First-principles data

With r²SCAN+rVV10, from the optical spectrum, we obtain for rhombohedral NaTa3S6 in R32 a plasma frequency of the Drude term of 2.69 eV.
With PBEsol, from the optical spectrum, we obtain for tetragonal CaMgPb2 in P4/mmm (wavelength: 532, thickness: 10) a plasma frequency of the Drude term of 6.83 eV.